{"formula": "polar o-phase (Pca21) ZrO2 (101) film with 8 layers of metal ions and vacuum on both sides", "case": "polar axis c, with 3 H2O taken up on each face per 37 Å² cell", "xc": "r2SCAN+rVV10", "remark": "not checked against measurements; it may have no barrier to the lower form; only metastable", "eff. coordination no., cation layer 1 from the positive-polarization side": 6.8, "eff. coordination no., cation layer 2 from the positive-polarization side": 6.7, "eff. coordination no., cation layer 3 from the positive-polarization side": 6.6, "eff. coordination no., cation layer 4 from the positive-polarization side": 6.5, "eff. coordination no., cation layer 5 from the positive-polarization side": 6.6, "eff. coordination no., cation layer 6 from the positive-polarization side": 6.4}
{"formula": "a free-standing (111) film of 5 cation layers cut from polar orthorhombic (Pca21) HfO2", "case": "polar axis c, with 3 HCl taken up on each face per 45 Å² cell", "xc": "r2SCAN+rVV10", "remark": "not checked against measurements", "eff. coordination no., cation layer 1 from the positive-polarization side": 6.5, "eff. coordination no., cation layer 2 from the positive-polarization side": 6.8, "eff. coordination no., cation layer 3 from the positive-polarization side": 6.6, "eff. coordination no., cation layer 4 from the positive-polarization side": 6.4, "eff. coordination no., cation layer 5 from the positive-polarization side": 6.3}
{"formula": "polar o-phase (Pca21) Hf0.5Zr0.5O2 (011) film with 8 layers of metal ions and vacuum on both sides", "case": "polar axis c, Hf and Zr in alternate planes, at +1.5% biaxial strain, bare, faces named by its polarization as cut", "xc": "r2SCAN+rVV10", "remark": "not checked against measurements; the film left that phase as it relaxed, and what it became depends on the search", "eff. coordination no., cation layer 1 from the positive-polarization side": 5.5, "eff. coordination no., cation layer 2 from the positive-polarization side": 6.4, "eff. coordination no., cation layer 3 from the positive-polarization side": 6.1, "eff. coordination no., cation layer 4 from the positive-polarization side": 6.2, "eff. coordination no., cation layer 5 from the positive-polarization side": 6.2, "eff. coordination no., cation layer 6 from the positive-polarization side": 6.1}
{"formula": "a free-standing (100) film of 6 cation layers cut from rutile (P42/mnm) TiO2", "case": "2×2 cell, with 8 H2O taken up on each face per 54 Å² cell", "xc": "r2SCAN+rVV10", "remark": "not checked against measurements", "layer-resolved ECoN averaged over both slab faces, cation layer 1 from the surface": 5.5, "layer-resolved ECoN averaged over both slab faces, cation layer 2 from the surface": 5.8, "layer-resolved ECoN averaged over both slab faces, cation layer 3 from the surface": 5.9}